Task: estimate the SCAN+rVV10 result for $\mathrm{Si_{C}}$ in tetragonal yttrium dicarbide (on 1 of 16 sublattice sites) (remark: doubtful: it includes the strain energy of another functional's geometry).
Answer: energy of substitution 1.88 eV

Q: What does PBEsol give for ordered CaSnAs$_{0.5}$P$_{0.5}$ (space group #99)?
A: The DOS within ~0.2 eV of E$_{F}$ is 0.230 states/eV per atom, the isotropic shear modulus μ (Hill approximation) is 27.88 GPa, the polycrystalline Young's modulus (Hill) is 70.19 GPa, the C11 is 83.07 GPa, the C12 is 53.89 GPa and the C13 is 15.09 GPa.